Calculated properties

* a free-standing (001) film of 6 cation layers cut from polar orthorhombic (Pca21) ZrO2, polar axis c, 1×2 cell, with 2 × (OH⁻ added on the positive face and H⁺ added on the negative face), doped with 1 Be for Zr and 1 O vacancy per 53 Å² cell, dopants in the outermost cation layer at the polarization's positive face: r2SCAN+rVV10 (remark: not checked against measurements; includes a lasting rearrangement of the host; sensitive to the arrangement of H) dopant-induced shift in the vacuum-level step ΔE_vac (P+ surface minus P− surface) 0.20 eV
* N2H4 adsorbed on the Mo(110) surface with 2.3 preadsorbed EtCp ligands per nm², simulation cell of 1.75 nm² in the surface plane: optB88-vdW//rev-vdW-DF2 (remark: the same calculation in rev-vdW-DF2 missed its lab check on clean surfaces) adsorption energy, with more negative values meaning stronger binding -0.96 eV
* aqueous-phase cleavage of the Si-O linkage in the cluster Si(OH)3-OPO(OH)2 (PSG model) by HF with co-reacting H3O⁺, reactants plus 3 explicit H2O, preformed etchant complex conc. 1 M, associative mechanism: DLPNO-CCSD(T)/CBS//B3LYP-D4 plus ωB97M-V/SMD solvation (remark: this method missed its lab check) second-intermediate free energy referenced to the free reactants (adduct, 25 °C) -13.1 kJ mol⁻¹
* adsorbate-free Ru (0001) facet, O atom (bonded to C and Si, and to Ru of the surface; one of 2 alike) of intact adsorbed Si(nPr)(OMe)3, adsorbed at a surface density of 0.63 × 10¹⁴ per cm²: PBEsol ΔSCF on r2SCAN+rVV10 geometries (remark: not checked against measurements) core-level O 1s binding-energy shift (relative to O bonded to C and Si in gaseous Si(nPr)(OMe)3, after adding the adsorbate-free surface's work function) 0.19 eV